Computed values

Within r2SCAN on r2SCAN+rVV10 geometries, a free-standing (110) film of 6 cation layers cut from rutile (P42/mnm) SnO2 (2×1 cell, bare, doped with 1 Zn for Sn and 1 O vacancy per 43 Å² cell, dopants in the outermost cation layer) (remark: the same calculation in r2SCAN+rVV10 missed its lab check) is found to have an E_seg (vs. film center, < 0 favorable) of -1.888 eV per Zn.